compound, system, functional, remark, result
Mg1 O1, "phosphorus atom occupying an oxygen lattice site (PO), 1 × 10²⁰ cm⁻³ neutral defects, each with 1 unpaired spin", HSE06 (partly with r2SCAN force constants) + T-matrix and Boltzmann transport, the same calculation in r2SCAN missed its lab check; leaves out scattering by the defect's spin or reorientation; the change in the bonds probably reaches beyond the atoms calculated, 200 K lattice thermal conductivity 48.1 W m⁻¹ K⁻¹; 400 K lattice thermal conductivity 27.6 W m⁻¹ K⁻¹; 600 K lattice thermal conductivity 19.1 W m⁻¹ K⁻¹
bare Cu(111), "ordered monolayer of the thiol C12H26S (R-SH → RS* + ½ H2, R = dodecyl), 4.55 molecules per nm², 1 per cell", r2SCAN+rVV10 on rev-vdW-DF2 geometries, not checked against measurements, Φ_bare 4.96 eV
"TiO2:In,Ta (rutile, 2 In_Ti + 2 Ta_Ti in 8 f.u.)", "lowest arrangement found, stress-free, space group Ima2, the ideal rutile cell's axes a ≤ b", PBEsol on r2SCAN+rVV10 geometries, this method missed its lab check, optical dielectric constant along the a axis 6.00; ε^∞_bb 6.00; clamped-ion dielectric constant in the c direction 6.69
"free-standing ZrO2 slab (parent phase: monoclinic P21/c, orientation: (-111), cation layers: 8)", "lattice relaxed parallel to the surface, original as-cut areas, both faces bare", r2SCAN+rVV10, not checked against measurements, surface energy per unit area (mean of both faces) 1.34 J/m2; energy with respect to the bulk monoclinic (P21/c) phase 232.5 meV per cation; abs. face-to-face vacuum-level offset 0.00 eV
gas-phase ligand exchange between BBr3 and AlCl3 to form BBr2Cl and AlBrCl2, -, transition-state theory with Eckart tunneling on CCSD(T)//ωB97X-D3(BJ), "not checked against measurements; overstated, as the saddle lies below the reactants; its basis overbinds saddles with such heavy atoms, so the barrier is probably too low", "log10 k at 100 °C (high-pressure limit, k in cm³ molecule⁻¹ s⁻¹) -12.3; log10 k at 200 °C (high-pressure limit, k in cm³ molecule⁻¹ s⁻¹) -12.8; log10 k at 300 °C (high-pressure limit, k in cm³ molecule⁻¹ s⁻¹) -13.2; log10 k at 400 °C (high-pressure limit, k in cm³ molecule⁻¹ s⁻¹) -13.4"
amorphous Al2O3 film surface with an areal OH density of 7.2/nm², "reaction OH* + AcOH → OAc* + H2O (AcOH = acetic acid), 1.11 nm² slab cell, gas phase at 10 Pa", transition-state theory on r2SCAN+rVV10, this method missed its lab check on sticking probabilities; one patch of a glass that a learned potential made; the slab has a lower form; with estimated vibrations, "decadic logarithm of the reverse reaction rate constant, k in s⁻¹, at 250 °C 11.6; log10 of the reactive sticking probability at 250 °C 0.0"
"initially bare cubic TaN(100), after replacing 2.6 N per nm² by O", "removal of one surface atom as TaO(g), A = 0.77 nm² per surface cell", rev-vdW-DF2//r2SCAN+rVV10, "not checked against measurements; a rebuilt layer, which a real surface needn't reach; an upper bound; r2SCAN+rVV10's magnetism here may be an artefact; the starting surface has a lower form", "removal energy at the easiest site found, with any ligands taken from the surface 6.81 eV"
HCO on Rh(211), -, rev-vdW-DF2, -, minimum bond length from adsorbed-species carbon to surface rhodium 2.05 Å; minimum bond length from adsorbed-species oxygen to surface rhodium 2.15 Å; intramolecular C–H bond length of the adsorbed species 1.16 Å; intramolecular C–O bond length of the adsorbed species 1.34 Å
gas-phase abstraction pathway from TiF4 + CH3 to TiF3 + CH3F, -, PBE0-D3(BJ)//ωB97X-D3(BJ), the same calculation in ωB97M-V missed its lab check on activation energies, activation enthalpy at 298 K relative to the separated reactants on the doublet surface 103.1 kJ/mol
Cu(111)/double-layer graphene coincidence interface containing Ru, "one solute atom per 0.66 nm², matched at 12:13 surface cells, rotated by 16.1°, graphene strained by -1.5% and -1.5%", r2SCAN+rVV10, "the same calculation in r2SCAN missed its lab check; an idealized interface, with no sites tried inside the graphene", "Rice-Wang strengthening energy per solute atom (positive = strengthening, negative = embrittling), solute remaining on the Cu surface 0.02 eV; work of separation with solute minus that without, per area (solute on the Cu side of the fracture) 0.00 J/m2"
amorphous SiO2 film surface with an areal OH density of 4.1/nm², "inhibitor layer of butanoic acid (bound by nPrCOOH + OH* → C4H7O2* + H2O), in-plane cell area 1.45 nm², areal density of 0.7 molecules/nm²", r2SCAN+rVV10, one patch of a glass that a learned potential made; the slab has a lower form, "vdW surface coverage fraction 0.21; largest gap diameter 9.4 Å; average layer height above the surface, taken at the molecules' uppermost atoms 2.0 Å"
amorphous In-Ga-Zn oxide (In:Ga:Zn = 3:1:2), "O atom (neighbours In at 2.08 Å (which has 5 O), In at 2.08 Å (4 O), In at 2.18 Å (5 O); 3.31 Å from the defect) at an O vacancy (charge +1; the missing O was bonded to 2 In and 1 Ga; nearest metals In at 1.9 Å, In at 2.1 Å, Ga at 2.3 Å, In at 3.3 Å and In at 3.7 Å)", LAK on r2SCAN geometries, not checked against measurements; a learned potential made the glass; it may ionize in a larger cell; this form is never the stable one in HSE06, ¹⁷O isotropic hyperfine coupling constant -38.3 MHz; principal value of A(¹⁷O) with the smallest magnitude -27.5 MHz; intermediate-magnitude principal component of the oxygen-17 hyperfine interaction -27.9 MHz; ¹⁷O HFC tensor principal value of greatest magnitude -59.5 MHz
Ni(CH3NC(CH3)NCH2) adspecies on (111)-oriented Ni, -, rev-vdW-DF2, -, shortest Ni-Ni bond length at the adsorbate/surface interface 2.28 Å; minimum bond length from adsorbed-species carbon to surface nickel 2.06 Å; minimum bond length from adsorbed-species nitrogen to surface nickel 1.86 Å; maximum C-N bond length within the adsorbate 1.46 Å; r(C–C) within the adsorbate 1.51 Å; intramolecular Ni–N bond length of the adsorbed species 1.86 Å
"thermal Ru ALD on Ru(0001) using sequential pulses of CpRu(CO)2Et, O2 and CH3OH", "doses: 10 Pa for 2 s then 100 Pa for 10 s then 100 Pa for 10 s, with 5 s purges", a mean-field microkinetic model on optB88-vdW//rev-vdW-DF2 (worse than guessing on published processes), "this model missed its lab check; the model has no sink for the precursor's carbon, so any that stays limits growth; self-limited growth", net Ru gain per ALD cycle at a substrate temperature of 300 °C 2.7 atoms/nm²; net Ru gain per ALD cycle at a substrate temperature of 400 °C 1.9 atoms/nm²
single Li atom on free-standing monolayer 1H-WS2 with a V_WS6 vacancy complex (one W and its six S neighbours missing), transition-state structure for through-plane migration across the sheet, r2SCAN+rVV10, -, out-of-plane distance from the centre plane of the sheet 0.00 Å; net Bader charge of Li 0.87 e; m_Hirshfeld(Li) 0.10 μ_B; N↑ − N↓ 5 μ_B; shortest Li-W distance 3.09 Å; E_def(sheet) 0.08 eV
gas-phase dissociative electron attachment e⁻ + GeMe2(OMe) → GeMe2⁻ + OCH3, -, B2GP-PLYP-D3(BJ)//ωB97X-D3(BJ), not checked against measurements, thermochemical threshold at 0 K 2.23 eV